First-principles data

Formula & Case & Method & Remark & Penetration energy of the molecule through the preadsorbed layer vs. gas phase [eV] \\
\hline
Si₂H₆ adsorbed on a silicon-terminated NbSi₂(101̄2) slab precovered with 9.1 chlorine atoms per nm² & 1.53 nm² cell & rev-vdW-DF2 & the layer has a lower arrangement that the search missed; the search may have missed a lower arrangement of the layer; may include a further rebuilding of the surface; a rough estimate, and no saddle & 1.50 \\
TiCl4 adsorbed on Al-terminated Al3Ti(110) precovered with 7.1 CH3 per nm² & 1.4 nm² cell & optB88-vdW//rev-vdW-DF2 & the layer has a lower arrangement that the search missed; the layer is metastable; a rough estimate, and no saddle & 0.54 \\